{"compound": "clean m-HfO2(-111)", "system": "surface Hf atom (bonded to 5 O, and to N of the adsorbate; 1.1 Å below the adsorbate-free surface's top heavy atom) beside the adsorbed product of the step Hf(NMe2)3* → Hf(NMe2)2* + NMe2* (earlier: Hf(NMe2)4 dissociates at its bond to NMe2), areal coverage of 0.76 per square nanometer", "method": "PBEsol ΔSCF on r2SCAN+rVV10 geometries", "remark": "its lab check passed, but had no case like this; the product may have lower forms; less sure for a transition metal in a compound", "Hf 4f7/2 binding energy shift relative to the substrate peak [eV]": -0.03}